{"formula": "Au2CoSnS4", "sg": "I-42m", "xc": "DFT-HSE06", "calculated band gap E_g [eV]": 0.00}
{"formula": "V4Ni", "sg": "C2/m", "case": "+3% biaxial strain in the (001) plane, other dimensions held", "xc": "DFT-PBEsol", "remark": "without LO-TO splitting", "top zone-centre optical mode [cm⁻¹]": 269}